Compound	Space group	System	Functional	Remark	Result
AlO₆ScY₂	P2₁/c	-	HSE06 hybrid DFT	-	calculated largest eigenvalue gap in the neighborhood of the Fermi level 6.335 eV; calculated E_gap (HOMO-LUMO) 6.335 eV
PtAg4	I4/m	-	r2SCAN meta-GGA	-	calculated band gap E_g 0.00 eV
ScCuSSe	C2/m	-	PET-OMat-S (machine-learned potential)	-	mean atomic volume 19.8 Å³ per atom
CdCu₂SnTe₄	I4̄2m	gallium incorporated on the cadmium sublattice, 1 in every 4 substituted	DFT-LDA	doubtful: it includes the strain energy of another functional's geometry	ΔE_sub 0.17 eV
As₂S₃Sc₆Se	C2	-	HSE03	-	mean atomic volume 18.9 Å³ per atom
C₄MoSi₂W(112̄0)	P3m1	film 7.7 angstroms in thickness	DFT (PBEsol)	doubtful: the gap is so narrow that the bands may be crossed or inverted	calculated band gap E_g 0.09 eV
Ag₂HfRb₂S₄	C222	antimony incorporated on the hafnium sublattice, 1 in every 4 substituted	OFR2	-	calculated E_gap (HOMO-LUMO) 0.381 eV
Cu2Sb-type AlGeMn	-	lithium incorporated on the germanium sublattice, 1 in every 8 substituted	PET-OMat-S (machine-learned potential)	-	ΔE_sub 1.13 eV
AlAu₂Hf₃	Fd3̄m	cadmium incorporated on the gold sublattice, 1 in every 8 substituted	mBEEF	doubtful: it includes the strain energy of another functional's geometry	ΔE_sub 1.61 eV
Cu₃S₂Se₂V	Cmm2	-	r2SCAN meta-GGA	-	mean atomic volume 20.6 Å³ per atom
Cl₄Cs₂Mg(100)	I4/mmm	film 5.1 angstroms in thickness	r2SCAN meta-GGA	-	γ_surf 0.18 J/m^2
GeNb₂Ni₂Si	P4mm	titanium incorporated on the niobium sublattice (next to 4 Ge, 4 Nb, 4 Ni and 1 Si), 1 in every 8 substituted	DFT (PBEsol)	-	ΔE_sub -0.33 eV